First-principles data

CuAgNb2O6 (P21) | r²SCAN (remark: doubtful) | average electron effective mass: 0.80 mₑ
MgGeF<sub>4</sub> (P1, triclinic) | HSE (remark: doubtful) | average electron effective mass: 1.68 mₑ